Computed values

## monoclinic In3NAsSb(010) (Cm, monoclinic), 6.1 Å thick
PBEsol results
surface energy γ: 0.5 J m-2

## MgPb2S2Se (P3m1), (11-20) surface, 10.1 Å film
PBEsol results
conduction band minimum below the vacuum level: 3.8 eV

## Hf2PdSi2 (Immm)
r²SCAN results
cell length a: 3.792 Å
b-axis length: 5.371 Å
lattice parameter c: 8.089 Å
crystal density: 10.47 g/cc
average nearest-neighbor distance ⟨d_NN⟩: 2.534 Å
minimum interatomic distance: 2.349 Å

## Sc2RuCo (Fm-3m), (110) surface, 11.0 Å film
HSE12s results
DOS within ~0.2 eV of E_F: 0.554 states/eV per atom